Computed values

According to optB88-vdW//rev-vdW-DF2, cyclo[CH(O)CHCH2CHCHCH]_ads → cyclo[CH(O)CHCHCHCHCH]_ads + H_ads at the iridium (111) surface (remark: the same calculation in rev-vdW-DF2 missed its lab check) has a forward activation barrier from the adsorbed reactant of 0.73 eV.
At the B2GP-PLYP-D3(BJ)//ωB97X-D3(BJ) level, the gas-phase bond fission of MoHF5 yielding MoF5 + H (remark: not checked against measurements) shows a dissociation energy at 0 K of 1.09 eV.
According to TASK on r2SCAN geometries, GaN (P63mc) at a doping level of 2.7×10²¹ cm⁻³ (6.25% substitution of Ga by Ge) (periodically repeated neutral dopants, lattice constants fixed at the undoped r2SCAN values, no SOC) (remark: not checked against measurements) has an rms electron–impurity matrix element times supercell volume at momentum transfer 0.61 Å⁻¹, 1.21 eV from the band edge of 93 eV Å³.
At the transition-state theory on r2SCAN+rVV10 (no better than guessing on published processes) level, the initial uptake of RuO4 after the inhibitor hexafluoroacetylacetone (enol) (100 Pa; a full layer wherever it stays) on uncovered Ru(0001) compared with a SiOCH surrogate, methylated amorphous SiO2 carrying 2.8 Si-bound CH3 and 1.4 OH per nm² (precursor pressure of 10 Pa) (remark: this method missed its lab check on sticking probabilities; first steps on ideal surfaces, not a film's selectivity; one patch of a glass that a learned potential made; the slab may have a lower form; this approach missed its lab check on selectivity; uptake on Ru(0001) is rough; uptake on SiOCH may be too low) shows an orders of magnitude by which uptake on Ru(0001) is faster than on SiOCH at 150 °C of 5.8, an orders of magnitude by which uptake on Ru(0001) is faster than on SiOCH at 250 °C of 4.8 and an orders of magnitude by which uptake on Ru(0001) is faster than on SiOCH at 350 °C of 4.1.
At the HISS level, oxygen vacancy with incorporated sulfur near the interface between amorphous Al2O3 and the amorphous In3GaZn2O8 beneath it (z = 0.4 Å into amorphous In3GaZn2O8, with z = 0 at interface 1) (remark: one site in one model; a lower structure may be missing; the passivant doesn't stay bonded at the defect; includes a wider rearrangement of the stack; an unsure charge correction; not checked against measurements) shows a binding energy of S relative to a free S atom (positive if bound), Fermi level at the VBM of amorphous In3GaZn2O8 of 7.36 eV and an Eb(S) at EF = midgap of a-In3GaZn2O8 (vs. free S atom, Eb > 0 means bound) of 4.17 eV.
According to r2SCAN on HSE06 geometries, a complex of gallium-site iron and the nitrogen vacancy in GaN (charge 0, spin 2, about Cs symmetry, nucleus: N with 3 Ga at 1.92 to 1.95 Å and 1 Fe at 1.99 Å, 1.99 Å from the atom with the most spin) has a quadrupolar coupling constant CQ for nitrogen-14 of -0.84 MHz and a Voronoi spin population of the atom of 0.116 electrons.
According to r2SCAN ΔSCF, an In atom (neighbours O at 2.01, 2.05, 2.09 and 2.10 Å; nearest metal In at 3.22 Å; 2.15 Å from the defect) at an O vacancy (charge +2; the missing O was bonded to 2 In and 1 Ga; nearest metals In at 2.1 Å, In at 2.3 Å, Ga at 2.7 Å, Ga at 3.3 Å and Ga at 3.9 Å) in low-density amorphous InGaZnO4 (4.75 g/cm³) (remark: not checked against measurements; a learned potential made the glass; without the cell's charged background, about 0.2 eV higher per unit of positive charge) has an In 3d BE shift vs. mean In BE of the defect-free film of 0.29 eV.
At the rev-vdW-DF2//r2SCAN+rVV10 level, the reaction Hf(NMe2)4 → Hf(NMe2)3* + NMe2* (dissociative adsorption) on bare TiN(100) (1.16 nm² cell) (remark: r2SCAN+rVV10 missed its lab check on barriers; crowded by its periodic images; its electronic state is in doubt) shows an activation energy with respect to the adsorbed reactant of 1.17 eV, an apparent barrier referenced to separated reactants of -1.35 eV, an Ea,rev of 0.68 eV and a maximum uphill energy along the reaction pathway, from any state to any later one of 1.17 eV.